Simulation summary

[r2SCAN+U shifted to the HSE06 gap] MgMnGaO4 [P4122]: direct absorption onset at α = 1 μm⁻¹ = 3.17 eV, calculated E_onset − Eg = 0.20 eV, direct absorption onset at α = 10 μm⁻¹ = 4.72 eV, linear absorption coefficient (direct transitions, 589 nm) = 0.00 per μm, ideal PCE at 0.5 μm absorber thickness (direct transitions only) = 1.9 %
[r²SCAN] Sc3AgZn8 [R3m]: closest Zn–Zn contact distance = 2.56 angstrom, closest Sc–Zn contact distance = 2.97 angstrom, closest Ag–Zn contact distance = 3.01 angstrom